Computed values

At the DFT-PBEsol level, the (11-20) surface of TaMoC2 [P-6m2] (4.4 Å film) shows a specific surface energy of 3.38 J/m^2.

According to DFT-PBE, a (10-10)-oriented lithium iodide surface [P63mc, hexagonal] (4.0 Å film) has an ionization energy of 6.62 eV. When LiI (Fm-3m) is measured, the ionisation energy is 7.3 eV (photoemission threshold).

At the DFT-PBEsol level, Ba2ScGaO4F2 [I4/mmm, tetragonal] shows a volume per atom of 13.7 Å3/atom.

According to DFT-PBEsol, a (100)-oriented ordered GaAs0.2Sb0.8 surface [I-4, tetragonal] (9.5 Å film) has an ionization energy of 4.95 eV.